Calculated properties

crystal; symmetry; system; functional; result
TaIrSi; P2₁/m; Zn substituting for Si (next to 5 Ir and 4 Ta), site fraction 1/12; PBEsol; near-Fermi-level density of states (DOS, window half-width ≈ 0.4 eV) 0.432 states/eV per atom
Hf2Zn2Ga; P4/mbm; Sn substituting for Ga, 1 in 6; r²SCAN; "unit-cell parameter a 6.491 Å; lattice constant c 4.141 Å; average distance from the impurity site to the 4 nearest atoms 2.629 Å; lattice volume change on a per-atom basis 1.291 %"
MgZn2-type Na₂Ba; -; W substituting for Na (site 1 of 2), site fraction 1/24; PBEsol; energy of substitution 5.51 eV
FeRhNi₂; I4/mmm; -; PET-OMat-S (machine-learned potential); volume 12.1 Å3/atom
Pd4Pt4Sn; I4/mmm; -; r²SCAN; volume 15.6 Å3/atom
Ta₄Mo₃; P6/mmm; -; r²SCAN+SOC; near-Fermi-level density of states (DOS, window half-width ≈ 0.4 eV) 0.791 states/eV per atom
Y2Cu3Si; Fmmm; neutral Y vacancy (next to 8 Cu and 4 Si), 36-atom cell; r²SCAN; "average outward displacement of the defect's nearest neighbors -0.046 Å; largest atomic shift in the host crystal 0.104 Å"
HfVMn₄; F4̄3m; Y substituting for Hf, site fraction 1/4; PET-OMat-S (machine-learned potential); energy of substitution 1.59 eV